First-principles data

r2SCAN run on Ca2Pt7GaP3 (I-4m2), neutral vacant platinum site (site 3 of 4), supercell of 26 atoms finished: largest shift of a host atom = 0.190 Å
PBEsol run on Y6Ga2Al(10-10) surface (P-62m), 13.5-Å-thick slab finished: surface energy = 1.07 J/m²
PBEsol+DMFT run on FeNb2Te5S (Cm) finished: largest lasting moment of a d shell in the paramagnet = 2.323 μB, largest instantaneous moment of a d shell = 2.535 μB
HSE06 run on SrCuBiSe3 (P21/m) finished: lattice constant a = 8.749 Å, lattice constant b = 4.136 Å, lattice constant c = 9.030 Å, density = 6.217 g/cm³, mean distance to the nearest neighbour = 2.760 Å, β of the conventional cell = 102.6 °
r2SCAN run on ordered SrS0.2Se0.8 (I4/mmm), neutral vacant strontium site (next to 4 S and 2 Se), supercell of 30 atoms finished: mean outward shift of the defect site's first shell of neighbours = 0.068 Å, largest shift of a host atom = 0.167 Å
r2SCAN run on Ti3Sn (Pm-3m) finished: density of states within about 0.4 eV of the Fermi level = 1.346 states/eV per atom
vdW-DF2 run on CaFAt (P4/nmm), two-dimensional structure, 2 layers thick finished: ionization energy = 6.00 eV
PBEsol run on PtS (P42/mmc), V substituting for Pt, 1 in 16 (remark: doubtful) finished: net spin moment of the cell = 3.002 μB
r2SCAN run on Ca4Ir4RuAu3 (P2/m) finished: mean distance from Au to its 12 nearest neighbours = 2.962 Å, mean distance from Ru to its 12 nearest neighbours = 2.918 Å
r2SCAN run on Mg2Cd3Te5 (I-4m2), (100) surface, 9.2 Å film finished: mean distance to the nearest neighbour = 2.771 Å, distance between the film's outermost nuclei = 7.425 Å, shortest distance between two atoms = 2.737 Å
PBEsol run on Ta2Nb2CN3(11-20) surface (P-3m1), 6.1-Å-thick slab finished: work function = 3.86 eV
r2SCAN run on AuGaSe2 (P42/m), P substituting for Se, 1 in 16 finished: calculated gap between filled and empty levels = 0.910 eV
PBEsol run on Y2ScInN4 (Pmm2), P substituting for N (next to 3 In, 2 Sc and 1 Y), 1 in 16 finished: substitution energy = 1.68 eV
HSEsol run on TiCr3C2N2 (C2/m) finished: density of states within about 0.4 eV of the Fermi level = 0.217 states/eV per atom
SevenNet-l3i5+D3(BJ) (machine-learned potential) run on Ga2AlTe3 (C2/m) finished: bulk modulus = 22 GPa
HSE06 run on TaCoAl2 (P4/mmm) finished: density of states within about 0.2 eV of the Fermi level = 0.251 states/eV per atom, mean Fermi velocity = 5.318 10⁵ m/s
HSE06 run on NbMoN2 (P-31m) finished: formation energy = -0.74 eV per atom
r2SCAN+rVV10 run on Nb7Au (P4/mmm) finished: density of states within about 0.4 eV of the Fermi level = 0.838 states/eV per atom
r2SCAN run on Ba2N (R-3m), (10-11) surface, 10.1 Å film finished: mean distance to the nearest neighbour = 2.647 Å, distance between the film's outermost nuclei = 8.249 Å, shortest distance between two atoms = 2.586 Å
AM05 run on Ta2Cr3Fe (R-3m) finished: density of states within about 0.4 eV of the Fermi level = 1.260 states/eV per atom, spin polarisation near the Fermi level = 7.46 %, largest spin moment on one atom = 0.935 μB
LDA run on CaSb(10-10) surface (P63/mmc), 8.2-Å-thick slab finished: work function = 3.18 eV
PBEsol+DMFT run on SrCuMnTe3 (P21/m) finished: largest lasting moment of a d shell in the paramagnet = 4.137 μB, largest instantaneous moment of a d shell = 4.217 μB
HSE06 run on Y5Zr3N8 (R-3m), neutral vacant nitrogen site (next to 3 Y and 3 Zr), supercell of 32 atoms finished: density of states within about 0.4 eV of the Fermi level = 0.203 states/eV per atom
PET-MAD-S 1.6 (machine-learned potential) run on RhIn4 (P4/mmm) finished: elastic constant C11 = 94.04 GPa, elastic constant C12 = 46.24 GPa, elastic constant C13 = 51.13 GPa, elastic constant C33 = 166.1 GPa, elastic constant C44 = 0.30 GPa